Sr$_{2}$RuAuZn$_{6}$ (space group C2/m) by DFT-PBEsol (remark: without LO-TO splitting) -> top zone-centre optical mode 316 1/cm
CaCrS$_{2}$ (space group P4/nmm) by PET-OMat-S (machine-learned potential) (remark: without LO-TO splitting) -> top zone-centre optical mode 373 1/cm
Cd$_{4}$ZnSTe$_{4}$ (space group Cm) by Stillinger-Weber (force field) (remark: without LO-TO splitting) -> top zone-centre optical mode 394 1/cm
Ni$_{6}$CuAgIn$_{4}$ (space group I4/mmm) by DFT-PBEsol (remark: without LO-TO splitting) -> top zone-centre optical mode 236 1/cm
Ni$_{2}$SnSb (space group P-6m2) by DFT-PBEsol (remark: without LO-TO splitting) -> top zone-centre optical mode 272 1/cm
LuLiSn2 (space group P4/nmm) by DFT-PBEsol (remark: without LO-TO splitting) -> top zone-centre optical mode 381 1/cm
Lu (space group P63/mmc), +0.75% uniaxial strain along [11-20] by SevenNet-l3i5 (machine-learned potential) (remark: without LO-TO splitting) -> top zone-centre optical mode 95 1/cm
ReFe2Si3 (space group Cmmm) by DFT (LDA) (remark: without LO-TO splitting) -> top zone-centre optical mode 460 1/cm